DFT results

amorphous SiN:H containing 20 at.% hydrogen (modeled as Si44N62H26), one CO molecule, at one cell's bottleneck, in a ring of 6 Si and 6 N atoms, centred 0.84 Å from the nearest atom of the undisturbed glass, closest contact C to H 1.89 Å, at the transition state by r²SCAN+rVV10 (remark: the glass is a bond-switching model; for the intact gas, which may also react with the glass) => largest harmonic wavenumber of the guest species with the host immobilized 1930 cm-1, harmonic vibrational frequency of the guest's 2nd highest mode with the glass atoms frozen 430 cm-1, 3rd highest harmonic frequency from the guest-only partial Hessian 360 cm-1, rigid-host harmonic frequency ω of guest mode 4 (in descending order of frequency) 310 cm-1, rigid-host harmonic frequency ω of guest mode 5 (in descending order of frequency) 270 cm-1
amorphous InGaZnO4 of low density (5.53 g/cm³), O atom (bonded to 1 In and 2 Ga; 3.82 Å from the defect) at an O vacancy holding two H (charge 0; as two H on metals; the missing O was bonded to 1 Ga and 2 Zn; nearest metals Zn at 1.7 Å, Ga at 2.2 Å, Zn at 2.6 Å, Zn at 3.3 Å and Ga at 3.7 Å) by HSE06 on r²SCAN geometries (remark: such values missed their lab check; a learned potential made the glass; includes a lasting rearrangement of the glass) => C_Q (e²qQ/h) of ¹⁷O 5.34 MHz
bare Cu(111), surface Cu atom (bonded to 9 Cu, and to N of the adsorbate; 0.3 Å above the adsorbate-free surface's top heavy atom; one of 3 alike) beside intact adsorbed HfCp(NMe2)3, coverage 0.67 per nm² by r²SCAN+rVV10 => shortest Cu–Cu bond 2.55 Å, largest bonded Cu–Cu distance 2.74 Å, surface–adsorbate Cu–N bond length 2.22 Å
bare (100) face of TiN, Hf atom (in C9H24HfN3; bonded to 3 N, and to N of the surface) of the adsorbed product of the step Hf(NEtMe)4 → Hf(NEtMe)3* + NEtMe*, coverage 0.86 per nm² by r²SCAN ΔSCF on r²SCAN+rVV10 geometries (remark: not checked against measurements; the product may have lower forms; less sure for a transition metal in a compound) => core-level Hf 4f7/2 binding-energy shift (relative to Hf bonded to 4 N in gaseous Hf(NEtMe)4, after adding the adsorbate-free surface's work function) -1.66 eV, initial-state part of the Hf 4f7/2 shift (relative to Hf bonded to 4 N in gaseous Hf(NEtMe)4, after adding the adsorbate-free surface's work function) 0.87 eV, final-state (screening) part of the Hf 4f7/2 shift (relative to Hf bonded to 4 N in gaseous Hf(NEtMe)4, after adding the adsorbate-free surface's work function) -2.53 eV
hydrogenated a-SiCN containing 39 atom % H (Si36N22C28H54 supercell), one CH4 molecule, at one cell's bottleneck, centred 1.97 Å from the nearest atom of the undisturbed glass, closest contact H to H 1.91 Å by rev-vdW-DF2 on r²SCAN+rVV10 geometries (remark: not checked against measurements; the glass is a bond-switching model; one of the path's saddles is unconfirmed, so the barrier may be too low) => permeation barrier (highest point on the lowest-barrier path through the glass, relative to the free gas) 0.76 eV, E_a for diffusion (highest transition state on the easiest route through the glass vs. the most stable site) 0.91 eV
Si30C10O55H30 model of organosilicate glass (SiCOH) with a methyl-to-silicon ratio of 1:3, reaction Si-CH3 + H2O → Si-OH + CH4 of one molecule with one Si-CH3 bond, at one 1.83 Å bond picked for a low product, with the attacked Si bonded to 3 O and 1 C, and the leaving C to 3 H and 1 Si at angles of 109°, 112° and 113° to the bond by rev-vdW-DF2 on r²SCAN+rVV10 geometries (remark: not checked against measurements; the glass is a bond-switching model) => relative energy ΔE of the reactant complex (free gas + empty glass = 0) -0.03 eV
S⁻ production by DEA to gas-phase MoSCl2 with MoCl2 as the neutral fragment by PBE0-D3(BJ)//ωB97X-D3(BJ) (remark: not checked against measurements) => reaction threshold energy from thermochemistry at 0 K 2.45 eV
gas-phase silylation Ta((CH3)3CN)(N(CH3)2)3 + Si2H6 → Ta((CH3)3CN)(N(CH3)2)2(SiH3) + SiH3N(CH3)2 by transition-state theory with Eckart tunneling on PW6B95-D3(BJ)//ωB97X-D3(BJ) (remark: not checked against measurements) => log10 of the high-pressure-limit rate constant (cm³ molecule⁻¹ s⁻¹) at 100 °C -22.4, log10 of the high-pressure-limit rate constant (cm³ molecule⁻¹ s⁻¹) at 200 °C -21.1, log10 of the high-pressure-limit rate constant (cm³ molecule⁻¹ s⁻¹) at 300 °C -20.2, log10 of the high-pressure-limit rate constant (cm³ molecule⁻¹ s⁻¹) at 400 °C -19.5
a-InGaZnO (In:Ga:Zn = 2:1:1), Zn atom (bonded to 3 O; to 4 O without the defect; 2.43 Å from the defect) at an O vacancy (charge 0; the missing O was bonded to 2 In and 2 Zn; nearest metals Zn at 1.6 Å, In at 1.9 Å, In at 2.2 Å, Zn at 2.4 Å and In at 3.5 Å) by r²SCAN (remark: not checked against measurements; a learned potential made the glass; with the core hole its sign may differ) => initial-state Zn 1s core-level binding energy shift relative to the Zn average in the defect-free film 1.20 eV, initial-state Zn 1s core-level binding energy shift relative to the same atom in the defect-free structure 1.01 eV
4H-carborundum, point defect C_i, 4H polytype, charge +1, spin 1/2, about C1 symmetry, nucleus: C with 1 C at 1.31 Å and 2 Si at 1.82 to 1.83 Å, part of the defect and with the most spin by PBEsol on HSE06 geometries => isotropic ¹³C hyperfine coupling constant 19.1 MHz, dipolar ¹³C hyperfine coupling constant T (A∥ = a_iso + 2T) 38.9 MHz, net spin within the atom's Voronoi cell 0.377 electrons
elementary step SiF3CH3* → CH3* + SiF3* over the Si termination of hexagonal MoSi2(10-11) by harmonic transition-state theory on RPBE//rev-vdW-DF2 => log10(k_f/s⁻¹) at 200 °C -13.3, log10(k_f/s⁻¹) at 300 °C -9.0, log10(k_f/s⁻¹) at 400 °C -6.0, log10 of the site-normalized backward rate constant in s⁻¹ at unit coverages, 300 °C -7.2, log10 γ at 300 °C, γ = reaction probability per gas-surface collision -25.6
N on O's site in amorphous In-Ga oxide (In:Ga = 3:1), at an O site originally bonded to Ga at 1.82 Å, In at 2.23 Å, In at 2.24 Å by HISS (remark: a learned potential made the glass; not checked against measurements, and a related check on crystals missed; a single hole may be bound too weakly; one site in one model) => effective correlation energy U_eff 0.18 eV
Cl-covered Si(100)-p(2×1) with all dimers doubly occupied (one Cl per dimer Si), surface Si atom (bonded to Cl and 3 Si; 1.9 Å below the surface's top heavy atom; one of 8 alike) by PBEsol ΔSCF on r²SCAN+rVV10 geometries => Si 2p3/2 core ionization energy (vacuum-level reference, calibrated using one measured peak) 105.80 eV, ΔBE(Si 2p3/2) vs. the substrate peak 0.79 eV
Mo(110) with one threefold-site O atom per two top-layer Mo atoms (2×1 periodicity), surface Mo atom (bonded to 2 O and 10 Mo, and to Br of the adsorbate; 1.2 Å below the adsorbate-free surface's top heavy atom; one of 2 alike) beside intact adsorbed HfBr4, coverage 0.89 per nm² by r²SCAN+rVV10 (remark: partly dissociated, with a bond stretched by over 18%) => shortest Mo–O bond length 2.07 Å, longest Mo-O bond distance 2.17 Å, shortest Mo–Mo bond 2.56 Å, largest bonded Mo–Mo distance 3.26 Å, surface–adsorbate Mo–Br bond length 2.91 Å
the gas-phase dissociative electron attachment e⁻ + Co(CO)(NO)(PH3) → Co(CO)(NO)⁻ + PH3 by CCSD(T)//ωB97X-D3(BJ) (remark: not checked against measurements; some of this molecule's thresholds have a large triples correction) => reaction threshold energy from thermochemistry at 0 K -0.14 eV
amorphous Si2N2O with 1.7 NH2, 3.4 OH and 3.4 NH per nm², reaction N-H* + PH2(tBu) → N-PH(tBu)* + H2 (PH2(tBu) = (tert-butyl)phosphine), 1.18 nm² cell by r²SCAN+rVV10 (remark: its edge-sharing tetrahedra may be unusually reactive; one patch of a glass that a learned potential made; the slab has a lower form) => P–N bond length of the newly formed bond in the product 1.71 Å